Computed values

| Compound | System | Method | on-site force constant of Be along the softest direction [eV/Å²] | Be self-force constant in the principal direction of intermediate stiffness [eV/Å²] | on-site force constant of Be along the stiffest direction [eV/Å²] |
|---|---|---|---|---|---|
| AlN | Be(Al) defect, defect charge of -1 | DFT-r2SCAN | 9.3 | 9.3 | 9.5 |